{"compound": "c-silicon", "system": "germanium at a substitutional site paired with hydrogen at an interstitial site, net spin 0 μB at charge +1 and 1 μB at charge 0", "method": "DFT-HSE06", "remark": "one charge is never the lowest (negative U)", "transition level above valence band (+1/0) [eV]": 0.97, "transition level below conduction band (+1/0) [eV]": 0.18}